free-standing (001) slab of polar orthorhombic (Pca21) Hf₀.₅Zr₀.₅O₂ with 6 cation layers, polar axis c, Hf and Zr in alternate planes, with 4 H2O taken up on each face per 26 Å² cell, faces named by its polarization as cut
functional: r2SCAN on r2SCAN+rVV10 geometries
remark: not checked against measurements
E(parent bulk) − E(monoclinic P21/c bulk): 55.3 meV per cation